Calculated properties

Crystal; Case; Theory; Remark; Computed band gap Eg of the slab prior to recoil [eV]
aminated monoclinic HfO2(001), with 3.8 bridging NH2 and 3.8 bridging OH per nm², then modified (added HCl: 0.9 per nm²); recoil ejection of Cl from the surface, kick along the outward normal to the Cl atom, which has 1 Cl-Hf bond to the surface and lies 0.25 Å below the highest atom, 1.06 nm² cell at 0 K; DFT (r2SCAN); on a coarse k-mesh that may miss the band edges; 4.28
NH2- and NH-bearing amorphous Si3N4 in reconstructed form, with HF added at 1.7 per nm²; recoil ejection of Si(NH2)2 from the surface, kick along the outward normal to the group Si(NH2)2 as a whole, which has 2 Si-N bonds to the surface and whose Si lies 1.98 Å below the highest atom, 1.16 nm² cell at 0 K; DFT (r2SCAN); "a learned potential made the glass; on a coarse k-mesh that may miss the band edges"; 4.35